## 2H-WS2 (space group P63/mmc), interstitial Zn
HSE06 hybrid DFT results
dNN(Zn–S) at q = 0: 2.47 angstrom